## single oxygen vacancy with an added NH unit near the amorphous Al<sub>2</sub>O<sub>3</sub>/amorphous SiO<sub>2</sub> heterointerface, distance from interface 1 into the amorphous Al<sub>2</sub>O<sub>3</sub>: 1.2 Å
TASK results
remark: one site in one model; one charge is only metastable; the glass itself may hold the carrier; the passivant doesn't stay bonded at the defect; the same calculation in HSE06 missed its lab check
E<sub>t</sub> − E<sub>v</sub> (+3/+2), a-Al<sub>2</sub>O<sub>3</sub>: -0.87 eV